First-principles data

1. F-43m LuNiSb(110) on I-42d CuGaSe2(110): r2SCAN+rVV10 work of separation W_sep 1.37 J/m², smallest cross-interface atomic separation 2.26 Å, interface dipole (ID) -1.06 eV
2. hexagonal Zr5Si3(10-11)/tetragonal CuAl2(101) junction: r2SCAN+rVV10 work of separation W_sep 3.49 J/m², smallest cross-interface atomic separation 2.42 Å, junction contact potential -1.25 eV
3. amorphous Hf0.7Si0.3O2 on 4H-SiC: dielectric-dependent PBE0 (remark: a learned potential made the glass) calculated gate dielectric bandgap 6.90 eV
4. tetragonal TiAl(001)/1T-PdTe2(0001) junction: r2SCAN+rVV10 work of separation W_sep 2.98 J/m², smallest cross-interface atomic separation 2.68 Å, junction contact potential -0.198 eV
5. monoclinic Pt3Si(110)/monoclinic ZnSiO3(110) junction: r2SCAN+rVV10 (remark: this method failed a lab check: work of separation) work of separation W_sep 1.41 J/m²
6. P63/mmc C(0001) on Pm-3m SrTiO3(100): r2SCAN+rVV10 with HSE06 band edges (remark: this method failed a lab check: a barrier's change between two metals on one substrate) n-type barrier height 0.749 eV, p-type barrier height 2.59 eV
7. hexagonal Sr(0001)/tetragonal Cs2HgO2(001) junction: r2SCAN+rVV10 smallest cross-interface atomic separation 2.34 Å, interface dipole (ID) 2.65 eV
8. Fm-3m YP(100) on F-43m InP(110): r2SCAN+rVV10 with HSE06 band edges (remark: this method failed a lab check: a barrier's change between two metals on one substrate) n-type barrier height 0.814 eV, p-type barrier height 0.567 eV
9. tetragonal Ga2AsP(001) [zincblende (100)] deposited on cubic BaO(100): r2SCAN+rVV10 with HSE06 band edges valence band offset ΔE_v (positive if lower in BaO) 2.06 eV, conduction band offset ΔE_c (positive if lower in BaO) 0.591 eV
10. HfN contact on Si(100): r2SCAN with HSE06 band edges (remark: this method failed a lab check: a barrier's change between two nitrides or other such compounds on Si or Ge) n-type barrier height 0.317 eV, p-type barrier height 0.802 eV
11. tetragonal Rb2CaH4(001) deposited on SiO2(110) [I-42d], lattice match 2: r2SCAN+rVV10 with HSE06 band edges valence band offset ΔE_v (positive if lower in SiO2) 4.37 eV, conduction band offset ΔE_c (positive if lower in SiO2) 0.974 eV
12. orthorhombic InGaN2(100) [wurtzite (11-20)]/cubic Ge(100) junction: r2SCAN+rVV10 work of separation W_sep 1.91 J/m², smallest cross-interface atomic separation 1.91 Å, interface dipole (ID) -0.678 eV